Computed values

A (001)-oriented surface of intermetallic Sc₃MgIn₄ (space group I4/mmm, No. 139) (top layer ScMg, then 2 In) was studied in r2SCAN meta-GGA, where its E_vac − E_F equals 3.72 eV.